First-principles data

Calculations on CdMg2BeTe4 (Cm, #8) with r²SCAN-L yield an energy of mixing from BeCd3Te4 and BeMg3Te4 in the Cm structure of 2.896 meV/atom.